{"compound": "CaCu2S2", "space_group": "P-3m1", "method": "HSE", "volume [Å³/atom]": 17}
{"compound": "K2AgF6", "space_group": "C2/m", "method": "HSE", "magnetic moment [μB/atom]": 0.0}